Computed values

r2SCAN with a full core hole run on a-Ga-Zn-O (cation ratio Ga:Zn = 2:1), O atom (of a hydroxyl; neighbours Ga at 1.93 Å (which has 5 O), Zn at 2.08 Å (5 O), Zn at 2.16 Å (5 O); H at 0.973 Å; 0.97 Å from the defect) at interstitial H (charge +1; as a hydroxyl; nearest metals Zn at 2.4 Å, Ga at 2.4 Å, Ga at 2.5 Å, Zn at 2.6 Å and Ga at 2.7 Å) (remark: such values missed their lab check; a learned potential made the glass) finished: shift of the onset of the O K-edge absorption (relative to the same atom without the defect) = 2.11 eV, shift of the centroid of the O K-edge absorption (relative to the same atom without the defect) = 0.65 eV